{"formula": "InGaZnO4 quenched into the amorphous state at 3 K ps⁻¹", "case": "O atom (neighbours Ga at 1.86 Å (which has 4 O), In at 2.08 Å (5 O), In at 2.17 Å (6 O)), defect-free, melt-quenched sample 8, broadened by 1 eV, energy scale aligned to the experimental peak of ZnO", "xc": "LAK with a full core hole on r2SCAN geometries", "remark": "not checked against measurements; a learned potential made the glass", "O K-edge σ_abs at peak 1 of 2 [Mb]": 0.95, "oxygen K-edge photoabsorption cross section at peak 2 of 2 [Mb]": 1.04}
{"formula": "amorphous In-Ga oxide (In:Ga = 1:2)", "case": "O atom (of a hydroxyl; neighbours Ga at 1.90 Å (which has 4 O), Ga at 1.94 Å (4 O); H at 0.979 Å; 0.98 Å from the defect) at interstitial H (charge +1; as a hydroxyl; nearest metals Ga at 2.4 Å, Ga at 2.4 Å, Ga at 3.0 Å, Ga at 3.1 Å and In at 3.4 Å), 1 eV broadening, energy scale calibrated to ZnO's measured peak", "xc": "r2SCAN with a full core hole", "remark": "not checked against measurements; a learned potential made the glass", "O K-edge σ_abs at peak 1 of 2 [Mb]": 1.85, "oxygen K-edge photoabsorption cross section at peak 2 of 2 [Mb]": 0.46}